DFT results

r2SCAN run on HgAl2S4 (space group I-4) finished: lowest mode Grüneisen parameter among Γ-point phonons above 50 cm⁻¹ = 0.17, mode Grüneisen parameter of the highest-frequency zone-center phonon = 1.01, pressure derivative of the highest zone-centre vibrational frequency = 10.49 cm⁻¹ per GPa, highest zone-centre vibrational wavenumber excluding the longitudinal-optical (LO) shift = 452 cm-1, pressure derivative of the highest Raman-active phonon frequency = 10.49 cm⁻¹ per GPa, B (hydrostatic compression) = 44 GPa
r2SCAN run on Ti₂InN MAX phase finished: minimum eigenvalue of the electron-phonon resistivity tensor ρe-ph at 300 K = 32.80 μΩ·cm
r2SCAN run on rhodium boride Rh₇B₃ (space group P6₃mc, #186) finished: r2SCAN resistivity of a square wire of width 8 nm at 300 K, including any spin-orbit correction = 116.8 μΩ·cm, r2SCAN Drude scattering time τ of electrons at 300 K, including any SOC correction = 7.4 fs, phonon-limited resistivity at 77 K from the Ziman formula (r2SCAN, including any spin-orbit correction) = 17.96 μΩ·cm, bare plasma frequency from the r2SCAN functional, after any correction for spin-orbit effects = 2.45 eV, r2SCAN phonon-limited temperature coefficient of resistivity α at 300 K with any correction for spin-orbit coupling = 0.366 % per K, ρ_max/ρ_min over directions (r2SCAN, SOC-corrected where applicable) = 1.07
r2SCAN run on RuTa₂O₇F (space group Cmmm, #65) (remark: without scattering by spins) finished: κL along a at 300 K (BTE, r2SCAN) = 12.10 W/m·K, phonon thermal conductivity along b at 300 K from r²SCAN Boltzmann transport calculations = 13.34 W/m·K, lattice thermal conductivity κL in the c direction at 300 K from the phonon BTE with the r2SCAN functional = 17.26 W/m·K, isotopically pure average lattice thermal conductivity at 300 K (r2SCAN, BTE) = 14.28 W/m·K, phonon thermal conductivity κph in the direction where it is highest, from the Boltzmann equation with r2SCAN at 300 K = 17.26 W/m·K
r2SCAN run on bismuth iron telluride Bi₂FeTe₄ (space group Pnma, #62) finished: K0 = 26 GPa
r2SCAN run on CsSH (cesium hydrosulfide) (space group I4/m, #87) finished: ε∞ (r2SCAN) = 3.33
Boltzmann equation in r2SCAN run on La2SiO5 (space group P21/c) finished: relative coherence contribution to the lattice thermal conductivity at 300 K (BTE, r2SCAN) = 15.45 %, max-to-min anisotropy ratio of the phonon thermal conductivity at 300 K from r²SCAN BTE calculations = 1.37, lowest directional κL at 300 K (r2SCAN, phonon BTE) = 2.65 W/m·K, average phonon broadening relative to mode frequency at 300 K from the BTE with the r2SCAN functional = 2.59 %, mean phonon thermal conductivity at 300 K calculated with the r2SCAN functional = 3.09 W/m·K
r2SCAN run on strontium rhodium phosphide SrRh₂P₂ (space group I4/mmm, #139), (001) surface finished: surface formation energy = 0.77 J m⁻²
r2SCAN run on yttrium gallium oxide Y₃GaO (space group Pnma, #62) finished: V/N = 21.1 Å³/atom
HSE06 run on NaC₁₀NF₁₄ (space group P-1, #2) finished: calculated direct band gap = 5.07 eV
r2SCAN run on (100)-oriented ZnSnGeAsP surface (space group P1, #1) finished: surface formation energy = 0.59 J m⁻²
r2SCAN run on MgNiAl3 (space group P21/m), (100) surface, no spin finished: surface formation energy = 1.23 J m⁻²